First-principles data

Crystal & Space group & Theory & Remark & Result \\
\hline
CaMnGaO4 & Pmc21 & r²SCAN+U & - & largest local moment 3.40 μ_B; magnetic polarization J 0.00 T; energy gain of the FM state over the most stable alternative spin configuration -38 meV per magnetic atom \\
B2 O6 V3 & P$\bar{3}$1c, #163 & HSE06 & - & largest local moment 2.30 μ_B; magnetic polarization J 0.00 T; energy gain of the FM state over the most stable alternative spin configuration -338 meV per magnetic atom \\
Ac6 O12 Ta1 & R$\bar{3}$, #148 & r²SCAN & - & largest local moment 0.15 μ_B; magnetic polarization J 0.03 T; Fermi-level spin polarization magnitude 98 %; energy gain of the FM state over the most stable alternative spin configuration 8 meV per magnetic atom \\
Li1 Mo8 O32 Zn7 & C2, #5 & r²SCAN & the magnetic order is undecided & largest local moment 0.06 μ_B; magnetic polarization J 0.02 T; Fermi-level spin polarization magnitude 53 %; energy gain of the FM state over the most stable alternative spin configuration 1 meV per magnetic atom \\